Calculated properties

Within hybrid DFT (HSE06), BaTiAs2 (Cmcm) is found to have a computed band gap Eg of 0.0 eV.

Within hybrid DFT (HSE06), Cs2USeBr5 (I4mm) is found to have a computed band gap Eg of 2.3 eV.

Within hybrid DFT (HSE06), BaSrZn2O2Se2 (P3m1) is found to have a computed band gap Eg of 3.1 eV.

Within r²SCAN+rVV10, In2NbCl6 (P21/c) is found to have a computed band gap Eg of 0.4 eV.

Within DFT (r2SCAN), Ni9Ga2S2 (I-4m2) is found to have a computed band gap Eg of 0.0 eV.

Within hybrid DFT (HSE06), C17H13ClN4O (P-1) is found to have a computed band gap Eg of 2.7 eV.

ScCrAs2 (R-3m) was studied in hybrid DFT (HSE06), where its computed band gap Eg equals 0.0 eV.

Within DFT (r2SCAN), LaMg4Ag5 (P4/mmm) is found to have a computed band gap Eg of 0.0 eV.

Within DFT (r2SCAN), Sc2MgPd3 (P4/mmm) is found to have a computed band gap Eg of 0.0 eV.

Within r²SCAN+rVV10, Cr2IrTe6 (C2/m) is found to have a computed band gap Eg of 0.0 eV.

Within hybrid DFT (HSE06), YMnAlS4 (Imma) is found to have a computed band gap Eg of 1.5 eV.

Within hybrid DFT (HSE06), Pd3Pt5 (R-3m) is found to have a computed band gap Eg of 0.0 eV.

Within DFT (r2SCAN), YFe3Ge2 (P63/mmc) is found to have a computed band gap Eg of 0.0 eV.

Within DFT (r2SCAN), Sr3Pd2Ag9 (Immm) is found to have a computed band gap Eg of 0.0 eV.

Within hybrid DFT (HSE06), Rb2SnI2Cl2 (I4/mmm) is found to have a computed band gap Eg of 1.9 eV.

Within hybrid DFT (HSE06), KTl2GaF6 (Fm-3m) is found to have a computed band gap Eg of 5.9 eV.

Within hybrid DFT (HSE06), Hg(HF2)2 (Fddd) is found to have a computed band gap Eg of 4.8 eV.

Within hybrid DFT (HSE06), Na3UI2Cl6 (C2/m) is found to have a computed band gap Eg of 1.7 eV.

Within hybrid DFT (HSE06), SnS (P3m1) is found to have a computed band gap Eg of 0.7 eV. In experiments on SnS (phase not stated), the band gap is 1.1 eV (indirect, bulk).

Within r²SCAN+rVV10, C12H10ClNO2Ru (P-1) is found to have a computed band gap Eg of 2.5 eV.

Within DFT (r2SCAN), Ba2SrCa6 (C2/m) is found to have a computed band gap Eg of 0.0 eV.

Within hybrid DFT (HSE06), ZnAl4S7 (Pmn21) is found to have a computed band gap Eg of 4.2 eV.

Within hybrid DFT (HSE06), K6CdF8 (Fm-3m) is found to have a computed band gap Eg of 6.8 eV.

Ti4VZn5 (Pmmm) was studied in DFT (r2SCAN), where its computed band gap Eg equals 0.0 eV.

Within hybrid DFT (HSE06), CuSiF6 (P-1) is found to have a computed band gap Eg of 4.8 eV.

Na2CdSnSe2S2 (C2) was studied in hybrid DFT (HSE06), where its computed band gap Eg equals 2.4 eV.

IrPtGe2 (Pmc21) was studied in DFT (r2SCAN), where its computed band gap Eg equals 0.0 eV.

Within DFT (r2SCAN), Ca2MgAu6 (P-3m1) is found to have a computed band gap Eg of 0.0 eV.

VSe2Br2 (P-1) was studied in hybrid DFT (HSE06), where its computed band gap Eg equals 2.1 eV.

Within hybrid DFT (HSE06), C12H8MnN8 (P21) is found to have a computed band gap Eg of 3.2 eV.

Within hybrid DFT (HSE06), RaAsF (Cmcm) is found to have a computed band gap Eg of 0.0 eV.

Within DFT (r2SCAN), Gd3Ru4Si12 (Cmce) is found to have a computed band gap Eg of 0.0 eV.